DFT results

Na3LiZnTeO6 [#5]; r2SCAN meta-GGA; O a-axis RMS displacement at 298 K 0.079 Å; RMS atomic displacement (O, b axis, 298 K) 0.078 Å; r.m.s. amplitude of thermal vibration of O along the c-axis at T = 298 K 0.079 Å
Ca2CdAs2 [Cmc21]; r2SCAN+rVV10; Ca a-axis RMS displacement at 298 K 0.101 Å; RMS atomic displacement (Ca, b axis, 298 K) 0.112 Å; r.m.s. amplitude of thermal vibration of Ca along the c-axis at T = 298 K 0.126 Å; Cd a-axis RMS displacement at 298 K 0.093 Å; RMS atomic displacement (Cd, b axis, 298 K) 0.106 Å; r.m.s. amplitude of thermal vibration of Cd along the c-axis at T = 298 K 0.115 Å
YAsTe [#62]; r2SCAN+rVV10; Y a-axis RMS displacement at 298 K 0.078 Å; RMS atomic displacement (Y, b axis, 298 K) 0.076 Å; r.m.s. amplitude of thermal vibration of Y along the c-axis at T = 298 K 0.083 Å; As a-axis RMS displacement at 298 K 0.088 Å; RMS atomic displacement (As, b axis, 298 K) 0.083 Å; r.m.s. amplitude of thermal vibration of As along the c-axis at T = 298 K 0.079 Å
α-boron trioxide [#152]; r2SCAN meta-GGA; r.m.s. amplitude of thermal vibration of B along the c-axis at T = 298 K 0.088 Å; r.m.s. amplitude of thermal vibration of B transverse to the c-axis at T = 298 K 0.077 Å; r.m.s. amplitude of thermal vibration of O along the c-axis at T = 298 K 0.099 Å; r.m.s. amplitude of thermal vibration of O transverse to the c-axis at T = 298 K 0.085 Å
wurtz-stannite Ag2CdSiS4; r2SCAN meta-GGA; Si a-axis RMS displacement at 298 K 0.102 Å; RMS atomic displacement (Si, b axis, 298 K) 0.107 Å; r.m.s. amplitude of thermal vibration of Si along the c-axis at T = 298 K 0.104 Å; S a-axis RMS displacement at 298 K 0.130 Å; RMS atomic displacement (S, b axis, 298 K) 0.125 Å; r.m.s. amplitude of thermal vibration of S along the c-axis at T = 298 K 0.124 Å
MgSn3Se4 [#166]; r2SCAN+rVV10; r.m.s. amplitude of thermal vibration of Mg along the c-axis at T = 298 K 0.125 Å; r.m.s. amplitude of thermal vibration of Mg transverse to the c-axis at T = 298 K 0.120 Å; r.m.s. amplitude of thermal vibration of Sn along the c-axis at T = 298 K 0.130 Å; r.m.s. amplitude of thermal vibration of Sn transverse to the c-axis at T = 298 K 0.122 Å; r.m.s. amplitude of thermal vibration of Se along the c-axis at T = 298 K 0.113 Å; r.m.s. amplitude of thermal vibration of Se transverse to the c-axis at T = 298 K 0.103 Å
Na2Cu3Ge4O12 [P-1]; r2SCAN meta-GGA; Na a-axis RMS displacement at 298 K 0.114 Å; RMS atomic displacement (Na, b axis, 298 K) 0.111 Å; r.m.s. amplitude of thermal vibration of Na along the c-axis at T = 298 K 0.132 Å; Cu a-axis RMS displacement at 298 K 0.088 Å; RMS atomic displacement (Cu, b axis, 298 K) 0.101 Å; r.m.s. amplitude of thermal vibration of Cu along the c-axis at T = 298 K 0.083 Å
CsHo2Ag3Te5 [#63]; r2SCAN+rVV10; Ho a-axis RMS displacement at 298 K 0.110 Å; RMS atomic displacement (Ho, b axis, 298 K) 0.119 Å; r.m.s. amplitude of thermal vibration of Ho along the c-axis at T = 298 K 0.108 Å; Te a-axis RMS displacement at 298 K 0.113 Å; RMS atomic displacement (Te, b axis, 298 K) 0.112 Å; r.m.s. amplitude of thermal vibration of Te along the c-axis at T = 298 K 0.110 Å
Tl6SBr4 [P4/mnc]; r2SCAN+rVV10; r.m.s. amplitude of thermal vibration of Tl along the c-axis at T = 298 K 0.164 Å; r.m.s. amplitude of thermal vibration of Tl transverse to the c-axis at T = 298 K 0.176 Å; r.m.s. amplitude of thermal vibration of S along the c-axis at T = 298 K 0.125 Å; r.m.s. amplitude of thermal vibration of S transverse to the c-axis at T = 298 K 0.137 Å; r.m.s. amplitude of thermal vibration of Br along the c-axis at T = 298 K 0.179 Å; r.m.s. amplitude of thermal vibration of Br transverse to the c-axis at T = 298 K 0.168 Å
Zr2Ti2C3 [#12]; r2SCAN meta-GGA; C a-axis RMS displacement at 298 K 0.064 Å; RMS atomic displacement (C, b axis, 298 K) 0.060 Å; r.m.s. amplitude of thermal vibration of C along the c-axis at T = 298 K 0.062 Å
CaIr2O6 [#162]; r2SCAN meta-GGA; r.m.s. amplitude of thermal vibration of Ca along the c-axis at T = 298 K 0.080 Å; r.m.s. amplitude of thermal vibration of Ca transverse to the c-axis at T = 298 K 0.089 Å; r.m.s. amplitude of thermal vibration of Ir along the c-axis at T = 298 K 0.080 Å; r.m.s. amplitude of thermal vibration of Ir transverse to the c-axis at T = 298 K 0.062 Å; r.m.s. amplitude of thermal vibration of O along the c-axis at T = 298 K 0.097 Å; r.m.s. amplitude of thermal vibration of O transverse to the c-axis at T = 298 K 0.084 Å
double perovskite Gd2MgIrO6; r2SCAN meta-GGA; Ir a-axis RMS displacement at 298 K 0.053 Å; RMS atomic displacement (Ir, b axis, 298 K) 0.050 Å; r.m.s. amplitude of thermal vibration of Ir along the c-axis at T = 298 K 0.052 Å; O a-axis RMS displacement at 298 K 0.079 Å; RMS atomic displacement (O, b axis, 298 K) 0.076 Å; r.m.s. amplitude of thermal vibration of O along the c-axis at T = 298 K 0.079 Å
GeP2 [Pbam]; r2SCAN+rVV10; Ge a-axis RMS displacement at 298 K 0.101 Å; RMS atomic displacement (Ge, b axis, 298 K) 0.112 Å; r.m.s. amplitude of thermal vibration of Ge along the c-axis at T = 298 K 0.081 Å; P a-axis RMS displacement at 298 K 0.106 Å; RMS atomic displacement (P, b axis, 298 K) 0.112 Å; r.m.s. amplitude of thermal vibration of P along the c-axis at T = 298 K 0.088 Å
BaNb2O3(PO4)2 [#167]; r2SCAN meta-GGA; r.m.s. amplitude of thermal vibration of O along the c-axis at T = 298 K 0.107 Å; r.m.s. amplitude of thermal vibration of O transverse to the c-axis at T = 298 K 0.097 Å
InCrF4 [C2/c]; r2SCAN+U; In a-axis RMS displacement at 298 K 0.160 Å; RMS atomic displacement (In, b axis, 298 K) 0.136 Å; r.m.s. amplitude of thermal vibration of In along the c-axis at T = 298 K 0.198 Å; Cr a-axis RMS displacement at 298 K 0.096 Å; RMS atomic displacement (Cr, b axis, 298 K) 0.071 Å; r.m.s. amplitude of thermal vibration of Cr along the c-axis at T = 298 K 0.074 Å
LaAl(PO4)2 [#147]; r2SCAN meta-GGA; r.m.s. amplitude of thermal vibration of La along the c-axis at T = 298 K 0.065 Å; r.m.s. amplitude of thermal vibration of La transverse to the c-axis at T = 298 K 0.105 Å; r.m.s. amplitude of thermal vibration of Al along the c-axis at T = 298 K 0.064 Å; r.m.s. amplitude of thermal vibration of Al transverse to the c-axis at T = 298 K 0.065 Å; r.m.s. amplitude of thermal vibration of P along the c-axis at T = 298 K 0.066 Å; r.m.s. amplitude of thermal vibration of P transverse to the c-axis at T = 298 K 0.061 Å
Ru2SbAs3 [#6]; r2SCAN meta-GGA; Ru a-axis RMS displacement at 298 K 0.055 Å; RMS atomic displacement (Ru, b axis, 298 K) 0.053 Å; r.m.s. amplitude of thermal vibration of Ru along the c-axis at T = 298 K 0.054 Å; Sb a-axis RMS displacement at 298 K 0.058 Å; RMS atomic displacement (Sb, b axis, 298 K) 0.061 Å; r.m.s. amplitude of thermal vibration of Sb along the c-axis at T = 298 K 0.060 Å
CdZnGe2P4 [I-4]; r2SCAN meta-GGA; r.m.s. amplitude of thermal vibration of Cd along the c-axis at T = 298 K 0.107 Å; r.m.s. amplitude of thermal vibration of Cd transverse to the c-axis at T = 298 K 0.102 Å; r.m.s. amplitude of thermal vibration of Zn along the c-axis at T = 298 K 0.102 Å; r.m.s. amplitude of thermal vibration of Zn transverse to the c-axis at T = 298 K 0.100 Å; r.m.s. amplitude of thermal vibration of Ge along the c-axis at T = 298 K 0.080 Å; r.m.s. amplitude of thermal vibration of Ge transverse to the c-axis at T = 298 K 0.083 Å
Hf5Sn4 [#193]; r2SCAN meta-GGA; r.m.s. amplitude of thermal vibration of Hf along the c-axis at T = 298 K 0.072 Å; r.m.s. amplitude of thermal vibration of Hf transverse to the c-axis at T = 298 K 0.075 Å; r.m.s. amplitude of thermal vibration of Sn along the c-axis at T = 298 K 0.074 Å; r.m.s. amplitude of thermal vibration of Sn transverse to the c-axis at T = 298 K 0.072 Å
Hf2TiNi2Pd2As4 [#6]; r2SCAN meta-GGA; As a-axis RMS displacement at 298 K 0.071 Å; RMS atomic displacement (As, b axis, 298 K) 0.069 Å; r.m.s. amplitude of thermal vibration of As along the c-axis at T = 298 K 0.072 Å
HoVO3 [#62]; r2SCAN+U; Ho a-axis RMS displacement at 298 K 0.059 Å; RMS atomic displacement (Ho, b axis, 298 K) 0.069 Å; r.m.s. amplitude of thermal vibration of Ho along the c-axis at T = 298 K 0.067 Å; V a-axis RMS displacement at 298 K 0.055 Å; RMS atomic displacement (V, b axis, 298 K) 0.056 Å; r.m.s. amplitude of thermal vibration of V along the c-axis at T = 298 K 0.057 Å
Ni2GaSbO6 [#146]; r2SCAN+U; r.m.s. amplitude of thermal vibration of O along the c-axis at T = 298 K 0.071 Å; r.m.s. amplitude of thermal vibration of O transverse to the c-axis at T = 298 K 0.066 Å
CaMgSi [Pnma]; r2SCAN meta-GGA; Ca a-axis RMS displacement at 298 K 0.096 Å; RMS atomic displacement (Ca, b axis, 298 K) 0.099 Å; r.m.s. amplitude of thermal vibration of Ca along the c-axis at T = 298 K 0.097 Å; Mg a-axis RMS displacement at 298 K 0.100 Å; RMS atomic displacement (Mg, b axis, 298 K) 0.092 Å; r.m.s. amplitude of thermal vibration of Mg along the c-axis at T = 298 K 0.095 Å
BaBi3Fe3TiO12 [#146]; r2SCAN+U; r.m.s. amplitude of thermal vibration of Ti along the c-axis at T = 298 K 0.063 Å; r.m.s. amplitude of thermal vibration of Ti transverse to the c-axis at T = 298 K 0.068 Å; r.m.s. amplitude of thermal vibration of O along the c-axis at T = 298 K 0.085 Å; r.m.s. amplitude of thermal vibration of O transverse to the c-axis at T = 298 K 0.091 Å